Simulation summary

DFT (r2SCAN) gives Hf₃TiO₂ (#12) a density of 11.76 g/cm³, an average nearest-neighbor distance of 2.210 Å, an a-axis lattice constant of 9.998 Å, a b-axis length of 6.195 Å, a length of lattice vector c of 7.497 Å and a β (conventional cell) of 131.5 °.

DFT (PBEsol) predicts that B6Bi (R-3m) has a density of 6.111 g/cm³, an average nearest-neighbor distance of 1.818 Å, an a-axis lattice constant of 6.547 Å, a length of lattice vector c of 12.03 Å and a mean bond length between the Bi site and its 3 nearest neighbours of 2.227 Å.

DFT (r2SCAN) gives Mo2PtCo5 (Amm2) a density of 11.62 g/cm³, an average nearest-neighbor distance of 2.505 Å, an a-axis lattice constant of 4.197 Å, a b-axis length of 5.239 Å, a length of lattice vector c of 8.863 Å and a mean bond length between the Pt site and its 12 nearest neighbours of 2.600 Å.

DFT (r2SCAN) predicts that Hf₂IrPdSi₂ (#31) has a density of 12.45 g/cm³ and an average nearest-neighbor distance of 2.542 Å.